## PtSSe, neutral S-on-Se antisite in a sheet, 36-atom cell, from the pure elements
DFT-PBEsol results
defect formation energy: -0.14 eV

## wurtzite BeO (space group P63mc), (10-10) surface, 7.0 Å film
DFT-PBEsol results
conduction band minimum below the vacuum level: 1.44 eV
experiment: BeO (P63mc): electron affinity = 1.5 eV